DFT results

a-InGaZnO (In:Ga:Zn = 5:1:6), Zn atom (neighbours O at 1.97, 1.98 and 1.98 Å; H at 1.59 Å; nearest metal Zn at 2.84 Å; 1.59 Å from the defect) at an O vacancy with one H 2.5 Å away (charge -1; as H on metal; the missing O was bonded to 2 In and 2 Zn; the metals nearest to the vacant site are In at 1.6 Å, In at 1.9 Å, In at 2.5 Å, Zn at 2.5 Å and Zn at 2.8 Å) by LAK ΔSCF on r2SCAN geometries (remark: not checked against measurements; a learned potential made the glass; it may ionize in a larger cell; metals trap two of the electrons, and in HSE06 such forms are almost never as stable as charge +1; includes a lasting rearrangement of the glass; without the cell's charged background, about 0.2 eV higher per unit of positive charge) => core-level Zn 2p binding-energy shift (relative to its element's mean in the defect-free film) -0.11 eV
amorphous In-Ga-Zn oxide (In:Ga:Zn = 2:1:3), Zn atom (neighbours O at 1.98, 1.99 and 2.00 Å; H at 1.61 Å; nearest metal Zn at 2.71 Å; 1.61 Å from the defect) at interstitial H (charge -1; as H on metal; nearest metals Zn at 1.6 Å, In at 1.9 Å, In at 3.1 Å, In at 3.3 Å and Zn at 3.5 Å) by HSE06 ΔSCF on r2SCAN geometries (remark: not checked against measurements; a learned potential made the glass; usually not the lowest form at this charge; without the cell's charged background, about 0.2 eV higher per unit of positive charge) => core-level Zn 2p binding-energy shift (relative to its element's mean in the defect-free film) 0.15 eV
amorphous gallium-zinc oxide (1:5 Ga:Zn), Zn atom (with a share of the trapped electrons; neighbours O at 1.99, 2.05 and 2.17 Å; nearest metal Zn at 2.42 Å; 4.03 Å from the defect) at interstitial H (charge -1; as a hydroxyl; nearest metals Zn at 2.5 Å, Zn at 2.5 Å, Zn at 3.3 Å, Zn at 3.4 Å and Zn at 3.6 Å) by r2SCAN ΔSCF (remark: not checked against measurements; a learned potential made the glass; it may ionize in a larger cell; metals trap two of the electrons, and in HSE06 such forms are almost never as stable as charge +1; without the cell's charged background, about 0.2 eV higher per unit of positive charge) => core-level Zn 2p binding-energy shift (relative to its element's mean in the defect-free film) -0.36 eV
amorphous indium-zinc oxide (1:3 In:Zn), Zn atom (neighbours O at 1.91, 2.00, 2.07 and 2.41 Å; H at 1.65 Å; nearest metal Zn at 2.86 Å; 1.65 Å from the defect) at an O vacancy with one H 3.7 Å away (charge -1; as H on metal; the missing O was bonded to 4 Zn; the metals nearest to the vacant site are Zn at 1.3 Å, Zn at 1.7 Å, Zn at 1.7 Å, Zn at 2.8 Å and In at 3.3 Å) by HSE06 ΔSCF on r2SCAN geometries (remark: not checked against measurements; a learned potential made the glass; it may ionize in a larger cell; metals trap two of the electrons, and in HSE06 such forms are almost never as stable as charge +1; includes a lasting rearrangement of the glass; without the cell's charged background, about 0.2 eV higher per unit of positive charge) => core-level Zn 2p binding-energy shift (relative to its element's mean in the defect-free film) -0.30 eV
amorphous indium-zinc oxide (1:2 In:Zn), Zn atom (neighbours O at 1.98, 1.99, 2.17 and 2.20 Å; H at 1.67 Å; nearest metal Zn at 2.92 Å; 1.67 Å from the defect) at interstitial H (charge -1; as H on metal; nearest metals Zn at 1.7 Å, Zn at 2.0 Å, In at 2.0 Å, In at 2.8 Å and Zn at 3.3 Å) by HSE06 ΔSCF on r2SCAN geometries (remark: not checked against measurements; a learned potential made the glass; it may ionize in a larger cell; usually not the lowest form at this charge; without the cell's charged background, about 0.2 eV higher per unit of positive charge) => core-level Zn 2p binding-energy shift (relative to its element's mean in the defect-free film) -0.32 eV
InGaZnO₄ in the amorphous phase, Zn atom (with a share of the trapped electrons; neighbours O at 1.99, 2.00 and 2.02 Å; nearest metal Ga at 2.44 Å; 1.86 Å from the defect) at an O vacancy with one H 3.4 Å away (charge -1; as H on metal; the missing O was bonded to 3 In and 1 Ga; the metals nearest to the vacant site are Ga at 1.5 Å, Zn at 1.9 Å, Ga at 2.2 Å, Zn at 3.2 Å and Ga at 3.3 Å) by LAK ΔSCF on r2SCAN geometries (remark: not checked against measurements; a learned potential made the glass; metals trap two of the electrons, and in HSE06 such forms are almost never as stable as charge +1; without the cell's charged background, about 0.2 eV higher per unit of positive charge) => core-level Zn 2p binding-energy shift (relative to its element's mean in the defect-free film) -0.51 eV
a-Al₂O₃/a-InGaZnO₄ stack, Zn atom (bonded to 4 O at 1.98 to 2.17 Å and 1 F at 2.19 Å; bonded to the added F; 7.0 Å into the amorphous InGaZnO4 from the other interface) at an O vacancy with added F (charge +1; 6.3 Å into the amorphous InGaZnO4 from the interface) in a stack by PBEsol ΔSCF on HSE06 geometries (remark: atoms' shifts narrowly missed their lab check; one small model of the interface) => core-level Zn 2p binding-energy shift (relative to the same atom without the defect) 0.46 eV, initial-state part of the Zn 2p shift (relative to the same atom without the defect) 0.43 eV, final-state (screening) part of the Zn 2p shift (relative to the same atom without the defect) 0.03 eV
amorphous Ga-Zn oxide (Ga:Zn = 1:2), Zn atom (neighbours O at 1.92, 1.92 and 2.05 Å; H at 1.63 Å; nearest metal Zn at 2.60 Å; 1.63 Å from the defect) at an O vacancy with one H 3.9 Å away (charge -1; as H on metal; the missing O was bonded to 4 Zn; the metals nearest to the vacant site are Zn at 1.6 Å, Zn at 1.8 Å, Zn at 1.9 Å, Zn at 2.1 Å and Zn at 2.9 Å) by r2SCAN ΔSCF (remark: not checked against measurements; a learned potential made the glass; it may ionize in a larger cell; metals trap two of the electrons, and in HSE06 such forms are almost never as stable as charge +1; without the cell's charged background, about 0.2 eV higher per unit of positive charge) => core-level Zn 2p binding-energy shift (relative to its element's mean in the defect-free film) -0.12 eV
a-InGaZnO (In:Ga:Zn = 1:3:6), Zn atom (neighbours O at 1.92, 2.09 and 2.15 Å; H at 1.62 Å; nearest metal Ga at 2.85 Å; 1.62 Å from the defect) at an O vacancy holding one H (charge -1; as H on metal; the missing O was bonded to 3 In and 1 Zn; nearest metals In at 2.1 Å, Zn at 2.3 Å, In at 2.4 Å, In at 2.4 Å and In at 3.1 Å) by LAK ΔSCF on r2SCAN geometries (remark: not checked against measurements; a learned potential made the glass; it may ionize in a larger cell; metals trap two of the electrons, and in HSE06 such forms are almost never as stable as charge +1; without the cell's charged background, about 0.2 eV higher per unit of positive charge) => core-level Zn 2p binding-energy shift (relative to its element's mean in the defect-free film) 0.35 eV
amorphous gallium-zinc oxide (2:1 Ga:Zn), Zn atom (neighbours O at 1.92, 1.95, 1.95 and 1.96 Å; nearest metal Zn at 2.78 Å), undefected host, quenched structure no. 7 by r2SCAN ΔSCF (remark: not checked against measurements; a learned potential made the glass) => core-level Zn 2p binding-energy shift (relative to its element's mean in the defect-free film) 0.08 eV
ZnSe, Pb dopant on a Zn site, charge +2, atom: Zn with 4 Se at 2.42 to 2.53 Å, 4.1 Å from the defect by PBEsol ΔSCF on r2SCAN geometries (remark: such values missed their lab check, which had only other elements) => core-level Zn 2p binding-energy shift (relative to the perfect crystal) 0.67 eV
amorphous gallium-zinc oxide (1:1 Ga:Zn), Zn atom (with a share of the trapped electrons; neighbours O at 1.94, 2.01 and 2.16 Å; nearest metal Ga at 2.53 Å; 1.73 Å from the defect) at an O vacancy with one H 2.5 Å away (charge -1; as H on metal; the missing O was bonded to 1 Ga and 2 Zn; the metals nearest to the vacant site are Ga at 1.6 Å, Zn at 1.7 Å, Zn at 2.2 Å, Ga at 2.9 Å and Ga at 3.3 Å) by LAK ΔSCF on r2SCAN geometries (remark: not checked against measurements; a learned potential made the glass; metals trap two of the electrons; without the cell's charged background, about 0.2 eV higher per unit of positive charge) => core-level Zn 2p binding-energy shift (relative to its element's mean in the defect-free film) -0.23 eV
amorphous gallium-zinc oxide (5:1 Ga:Zn), Zn atom (neighbours O at 1.89, 1.92, 1.98 and 2.01 Å; nearest metal Ga at 2.86 Å), undefected host, quenched structure no. 5 by HSE06 ΔSCF on r2SCAN geometries (remark: not checked against measurements; a learned potential made the glass) => core-level Zn 2p binding-energy shift (relative to its element's mean in the defect-free film) 0.04 eV
a-SiO₂/a-InGaZnO₄ stack, Zn atom (bonded to 4 O at 1.92 to 2.07 Å; 2.4 Å from the defect's centre; 6.1 Å into the amorphous InGaZnO4 from the other interface) at an O vacancy with added H (charge +3; 6.3 Å into the amorphous InGaZnO4 from the interface) in a stack by HSE06 ΔSCF (remark: atoms' shifts narrowly missed their lab check; one small model of the interface; includes a wider rearrangement of the stack; an unsure alignment; atoms move off their sites; the passivant doesn't stay bonded at the defect) => core-level Zn 2p binding-energy shift (relative to the mean line inside the amorphous InGaZnO4 without the defect) 0.62 eV
a-InGaZnO (In:Ga:Zn = 1:4:1), Zn atom (neighbours O at 1.95, 1.97, 2.06 and 2.08 Å; nearest metal Ga at 3.05 Å; 3.1 Å from the defect) at an O vacancy (charge +2; the missing O was bonded to 1 In, 1 Ga and 1 Zn; nearest metals Ga at 2.0 Å, Zn at 2.3 Å, In at 2.8 Å, Ga at 3.1 Å and Zn at 3.1 Å) by r2SCAN ΔSCF (remark: not checked against measurements; a learned potential made the glass; includes a lasting rearrangement of the glass; without the cell's charged background, about 0.2 eV higher per unit of positive charge) => core-level Zn 2p binding-energy shift (relative to its element's mean in the defect-free film) 0.48 eV
amorphous indium-zinc oxide (2:1 In:Zn), Zn atom (neighbours O at 1.87, 1.98, 2.08 and 2.11 Å; nearest metal Zn at 2.71 Å), undefected host, quenched structure no. 6 by LAK ΔSCF on r2SCAN geometries (remark: not checked against measurements; a learned potential made the glass) => core-level Zn 2p binding-energy shift (relative to its element's mean in the defect-free film) 0.25 eV